Calculated properties

When NbO2 [C2/m, no. 12] is calculated with DFT (LDA), the electronic DOS in a window of about ±0.4 eV centered on the Fermi energy is 0.306 states/eV per atom.
When β-NNb2 is calculated with DFT-PBE, the electronic DOS in a window of about ±0.4 eV centered on the Fermi energy is 0.432 states/eV per atom.
We ran PBE+D3(BJ) on Se5Te [C2, no. 5] and found that its calculated largest spacing between adjacent energy levels near the Fermi level is 0.351 eV and its calculated energy separation between the highest filled and lowest empty states is 0.351 eV.
We ran vdW-DF on a (110) film of AlNi (about 12 Å thick, with Fe for the outermost Al) and found that its net spin moment is 0.59 Bohr magnetons per atom.
When a neutral P vacancy (site 3 of 6) in Al2GaIn3P6 [P3m1, no. 156] (36-atom cell) is calculated with DFT-PBE (remark: doubtful: the moment doesn't fit the electron count, so bands are partly filled on this k-mesh), the net spin magnetic moment per cell is 0.518 Bohr magnetons and the maximum spin magnetic moment on a single atom is 0.117 Bohr magnetons.
Experimentally, Cu2O (Pn-3m) has a band gap of 2.02 eV. We ran DFT-HSE06 on Cu2O [Pn-3m] and found that its calculated largest spacing between adjacent energy levels near the Fermi level is 2.150 eV and its calculated energy separation between the highest filled and lowest empty states is 2.150 eV.
When NZr (Fm-3m) is measured, the formation enthalpy is -87 kcal/mol (298 K). We ran DFT-PBEsol on rock-salt NZr [Fm-3m, no. 225] (remark: doubtful: it includes the strain energy of another functional's geometry) and found that its ΔEf is -2.18 eV atom⁻¹.
When a (0 1 0)-oriented surface of CoCuNi [Imm2, no. 44] (7.2 Å film) is calculated with DFT-r2SCAN, the net spin moment is 0.84 Bohr magnetons per atom.
When the (111) surface of Li2O [Fm-3m] (7.9 Å film) is calculated with HSE06@PBE, the ionization energy is 5.21 eV.
We ran DFT-PBEsol on a (0 1 0)-oriented surface of P2RuW [Pmn21, no. 31] (11.6 Å film) and found that its electronic DOS in a window of about ±0.2 eV centered on the Fermi energy is 0.642 states/eV per atom.
When inverse Heusler Mn2CoSi [F-43m] is calculated with DFT-PBEsol (remark: doubtful), the electronic DOS in a window of about ±0.4 eV centered on the Fermi energy is 0.691 states/eV per atom and the maximum spin magnetic moment on a single atom is 2.658 Bohr magnetons.
We ran HSE06@PBE on CdO6Sn2Zn [R3, no. 146] and found that its calculated largest spacing between adjacent energy levels near the Fermi level is 2.953 eV and its calculated energy separation between the highest filled and lowest empty states is 2.953 eV.